First-principles data

We ran r²SCAN on Ti2V6SiGe3 (C2, monoclinic) (remark: doubtful: it includes the strain energy of another functional's geometry) and found that its ΔHf is -0.36 eV atom⁻¹. When Ga2AlPAs2 (P3m1, trigonal) is calculated with GFN1-xTB (tight binding), the c44 is 28.37 GPa, the Poisson's ratio (Voigt–Reuss–Hill average) is 0.275, the Vickers hardness predicted by an empirical model is 4.883 GPa, the speed of sound (longitudinal, polycrystalline) is 4.966 km s⁻¹, the shear sound speed (polycrystalline) is 2.767 km s⁻¹ and the elastic-constant Debye temperature TD is 323.7 K. We ran PET-OMat-S (machine-learned potential) on Eu2O2Se (P-3m1, trigonal) (uniaxially strained by +4.5% along [11-20]) and found that its energy difference ΔE with respect to the unstrained lattice is 9.971 meV/atom and its uniaxial stress σ (positive in tension) is 3.443 GPa. We ran PET-OMAD-S (machine-learned potential) on Sr4Au6AlGa (Fmm2, orthorhombic) and found that its ΔHf is -0.66 eV atom⁻¹.